DFT results

r2SCAN+D4 run on S₂OCl₆ [P1] finished: energy of formation = -0.44 eV per atom